Simulation summary

At the r²SCAN+rVV10//rev-vdW-DF2 level, H₂* → 2 H* on O-precovered Ru(0001) (7.9 O/nm²) (periodic surface cell of 1.02 square nanometres) (remark: the same calculation in rev-vdW-DF2 missed its lab check on clean surfaces' barriers) shows an ETS − EIS, with the adsorbed reactant as initial state of 0.16 eV, an activation energy of the reverse reaction from the separately adsorbed products of 0.28 eV, an apparent activation energy relative to the gas-phase reactant of -0.30 eV and a difference in gas-referenced transition-state energy between the covered and clean surfaces (covered − clean) of 0.37 eV.

According to RPBE//rev-vdW-DF2, the H-transfer step from adsorbed CH₃C(C)C to the Ni(111) surface, CH₃C(C)C* → CH₂C(C)C* + H* has an ETS − EIS, with the adsorbed reactant as initial state of 1.55 eV.

At the rev-vdW-DF2 level, SiH₂I_ads → SiHI_ads + H_ads on silicon-terminated CoSi₂(111) (remark: this method missed its lab check) shows an ETS − EIS, with the adsorbed reactant as initial state of 0.22 eV.

According to r²SCAN+rVV10//rev-vdW-DF2, the reaction Mo(NH2)I2* → Mo(HI)(NH)I* on Mo/N-terminated β-Mo2N(001) (remark: the same calculation in rev-vdW-DF2 missed its lab check; the program warned about an electronic state; the barrier may be far too high, as the path may not begin at the reactant's lowest pose; only an estimate, as no saddle converged) has an ETS − EIS, with the adsorbed reactant as initial state of 3.00 eV.

According to rev-vdW-DF2, the reaction SiF* → F* + Si* on Rh(211) (remark: this method missed its lab check) has an ETS − EIS, with the adsorbed reactant as initial state of 1.75 eV.

According to rev-vdW-DF2, the reaction Al(N(CH3)2)I2* → AlI2* + N(CH3)2* on Al-terminated θ-CuAl2(001) (remark: this method missed its lab check) has an ETS − EIS, with the adsorbed reactant as initial state of 0.89 eV and an apparent activation energy relative to the gas-phase reactant of -1.53 eV.

According to rev-vdW-DF2, the H-transfer step from adsorbed CH₃CH₂CH₂CH to the Ir(211) surface, CH₃CH₂CH₂CH* → CH₃CH₂CH₂C* + H* (remark: this method missed its lab check) has an ETS − EIS, with the adsorbed reactant as initial state of 0.32 eV.

According to optB88-vdW//rev-vdW-DF2, MoOCl₄_ads → MoOCl₃_ads + Cl_ads on silicon-terminated Mo₅Si₃(110) (remark: the same calculation in rev-vdW-DF2 missed its lab check; it probably has a faster way to split) has an ETS − EIS, with the adsorbed reactant as initial state of 0.08 eV and an apparent activation energy relative to the gas-phase reactant of -3.31 eV.

At the RPBE//rev-vdW-DF2 level, the reaction cyclo[CH2CH2CH2CHCH]* → cyclo[CH2CH2CHCHCH]* + H* on Mo/Si-terminated tetragonal MoSi2(110) (remark: the reactant is unbound in this method, so this means little) shows an ETS − EIS, with the adsorbed reactant as initial state of 0.74 eV.

According to r²SCAN+rVV10//rev-vdW-DF2, the reaction AlH3(N(CH3)3)* → AlH2(N(CH3)3)* + H* on Al/Ni-terminated NiAl(110) precovered with 3.2 CH2CHCH2 per nm² (0.94 nm² cell) (remark: the same calculation in rev-vdW-DF2 missed its lab check on clean surfaces' barriers) has an ETS − EIS, with the adsorbed reactant as initial state of 0.12 eV, an apparent activation energy relative to the gas-phase reactant of -1.73 eV and a difference in gas-referenced transition-state energy between the covered and clean surfaces (covered − clean) of 0.52 eV.

According to optB88-vdW//rev-vdW-DF2, the H-transfer step from adsorbed SiHCH₃ to the Co(0001) surface, SiHCH₃* → SiCH₃* + H* (remark: the same calculation in rev-vdW-DF2 missed its lab check) has an ETS − EIS, with the adsorbed reactant as initial state of 0.01 eV.

According to r²SCAN+rVV10//rev-vdW-DF2, the reaction Ti(N(CH3)2)2(NH3)* → Ti(N(CH3)2)2* + NH3* on N/Ti-terminated TiN(100) (remark: the same calculation in rev-vdW-DF2 missed its lab check) has an ETS − EIS, with the adsorbed reactant as initial state of 0.52 eV.